r2SCAN run on ordered Mg0.5Hg0.5S (space group Cm) finished: CBM effective mass = 0.20 m0
N12 run on SrPtO3 (space group Cmcm) finished: CBM effective mass = 1.37 m0
r²SCAN+rVV10 run on YLuH4S4Cl2 (space group Pm) finished: CBM effective mass = 0.71 m0
OFR2 run on Sr2Cu2MgO2S2 (space group I4/mmm) finished: CBM effective mass = 0.27 m0
r2SCAN run on Cd2SiGeN4 (space group I-4) finished: CBM effective mass = 0.22 m0
LDA run on Sr3SnSe4 (space group Pm-3m) finished: CBM effective mass = 0.09 m0
r2SCAN run on CsKLi4AsP (space group Pmm2) finished: CBM effective mass = 0.30 m0
AM05 run on Lu3Cu2AgO6 (space group C2/m) finished: CBM effective mass = 0.60 m0
mBJ run on Tl2NbIO6 (space group R3m) (remark: doubtful) finished: CBM effective mass = 2.82 m0
PBEsol run on LaScTa2O8 (space group C2) finished: CBM effective mass = 1.41 m0
TASK run on Ba4SSe3 (space group R-3m) finished: CBM effective mass = 0.44 m0
PBEsol run on FrRbKNaOBr2 (space group Imm2) finished: CBM effective mass = 0.32 m0
r2SCAN run on ordered SrSe1.5S1.5 (space group P1) finished: CBM effective mass = 0.57 m0
WC run on PbZn3O4 (space group P-4m2) finished: CBM effective mass = 0.19 m0
HSE06 run on Ba2SnOS3 (space group Immm) finished: CBM effective mass = 0.34 m0
r2SCAN run on Zn3PBrI2 (space group Pm) finished: CBM effective mass = 0.23 m0
HSE12+SOC run on ZnHgSi2O6 (space group R3) finished: CBM effective mass = 0.36 m0
HSEsol+SOC run on Li2SiS3 (space group Cc) finished: CBM effective mass = 0.45 m0
LDA run on LiTaTe2 (space group P63/mmc) finished: CBM effective mass = 0.40 m0
PBEsol run on Al2Ga4PAs5 (space group Pmm2) finished: CBM effective mass = 0.07 m0
LDA run on Sn2Bi2STe4 (space group R3m) (remark: doubtful: the gap is so narrow that the bands may be inverted) finished: CBM effective mass = 0.19 m0
r2SCAN run on Cd6S3Se2Te (space group R3m) finished: CBM effective mass = 0.11 m0
r2SCAN run on BaCaSbBr (space group R-3m) finished: CBM effective mass = 0.68 m0
LDA run on CsNaLiSb (space group R3m) (remark: doubtful: the gap is so narrow that the bands may be inverted) finished: CBM effective mass = 0.10 m0